Calculated properties

1. Al₃AsSb₂ in P3m1: MACE-MPA-0 (machine-learned potential) (remark: without LO-TO splitting) highest zone-center phonon frequency 323 cm⁻¹
2. KLiNb₂O₆ in R32: SevenNet-l3i5 (machine-learned potential) (remark: without LO-TO splitting) highest zone-center phonon frequency 853 cm⁻¹
3. Ru₃Ag in Immm: PET-MAD-S 1.6 (machine-learned potential) (remark: without LO-TO splitting) highest zone-center phonon frequency 266 cm⁻¹
4. GaAl5P6 in Pmm2: PBEsol (remark: without LO-TO splitting) highest zone-center phonon frequency 454 cm⁻¹